compound, symmetry, functional, elastic shear modulus [GPa], Young's modulus [GPa], experimental value
tetragonal Al₂SeO₆, P4₂/mnm, DFT (r2SCAN), 157, 384, -
trigonal RbScHf₂Se₆, P-31m, DFT (r2SCAN), 14, 35, -
monoclinic LiLa₂NbO₆, P2₁/c, DFT (r2SCAN), 56.8, 144, -
tetragonal Os₄Ir₅, I4/mmm, DFT (r2SCAN), 263, 643, -
triclinic Ca₇Bi₂S₁₀, P1, DFT (r2SCAN), 34, 83, -
BiMg3Al5Te9, P1, DFT (r2SCAN), 17, 42, -
wurtzite manganese(II) oxide, -, r²SCAN+U, 26, 72, "MnO (Fm-3m): shear modulus = 68.3 GPa (300 K, isotropic average); MnO (cubic, Fm-3m): Young's modulus = 173 GPa (293 K, polycrystal average from single-crystal data)"
monoclinic lithium orthoantimonate, P2/c, DFT (r2SCAN), 64, 158, -
monoclinic Ca₃Al₂P₄, C2/c, DFT (r2SCAN), 39, 98, -
tetragonal AgCuAuTaTe₄, P-42m, r²SCAN+rVV10, 16, 42, -
RePtAg, R-3m, DFT (r2SCAN), 77, 206, -
rhombohedral K₄HgCdTe₂, R-3m, r²SCAN+rVV10, 12, 29, -